Simulation summary

TiTa5Mn4 in P4/mmm
functional: r2SCAN
Ti 3d PDOS per atom integrated over occupied states: 2.9
occupied Ti 3d band centre relative to E_F: -1.28 eV
Ta 5d PDOS per atom integrated over occupied states: 4.0
occupied Ta 5d band centre relative to E_F: -2.56 eV
Mn 3d PDOS per atom integrated over occupied states: 6.0
occupied Mn 3d band centre relative to E_F: -1.87 eV

NiSnTe in Pca21
functional: r2SCAN
Te 5s PDOS per atom integrated over occupied states: 1.8
occupied Te 5s band centre relative to E_F: -11.60 eV
Te 5p PDOS per atom integrated over occupied states: 4.3
occupied Te 5p band centre relative to E_F: -3.37 eV

FrLuF4 in C2/c
functional: HSE06
theoretical VBM–CBM gap: 7.61 eV

UHfS4 in Imma
functional: r2SCAN+rVV10
minimum Hf–S interatomic distance: 2.55 Å
minimum U–S interatomic distance: 2.70 Å

K5CuSb2 in R-3m
functional: r2SCAN+rVV10 shifted to the HSE06 gap
refractive index perpendicular to the c axis at 589 nm: 2.82
refractive index at 589 nm for light polarized along c: 4.05

CaHgSiO4·H2O in Cc
functional: r2SCAN+SOC
VB spin splitting: 4 meV
conduction-band spin splitting Δ_c: 0.00 meV

Ti2Co2Sn in R-3m
functional: r2SCAN
unscreened free-electron (Drude) plasma energy: 3.44 eV
lowest bare plasma energy over all polarisations: 3.28 eV
lowest plasmon energy ħω_pl: 16.38 eV
solar absorptance α_s (opaque): 47 %
visible light transmission (VLT) through a 10 nm film: 18 %
spectral extent of optical hyperbolicity: 0.00 eV

HfZr2Ir2CuAl3 in Amm2
functional: r2SCAN
Hf 5d PDOS per atom integrated over occupied states: 3.0
occupied Hf 5d band centre relative to E_F: -3.03 eV
Zr 4d PDOS per atom integrated over occupied states: 3.0
occupied Zr 4d band centre relative to E_F: -2.83 eV
Ir 5d PDOS per atom integrated over occupied states: 8.0
occupied Ir 5d band centre relative to E_F: -3.31 eV